## Sn2NiF6 [P-3]
r2SCAN+rVV10 results
electron effective mass: 2.10 mₑ